We ran optPBE-vdW on the (001) surface of SnGe (Pmma) (12.3 Å film with H-terminated surfaces) and found that its density of states within about 0.2 eV of the Fermi level is 0.054 states/eV per atom.